| crystal | symmetry | case | functional | theoretical smallest direct gap [eV] |
|---|---|---|---|---|
| Bi2Ge2O7 | C2/m | (110) surface, 11.3 Å film | hybrid DFT (HSE06) | 3.465 |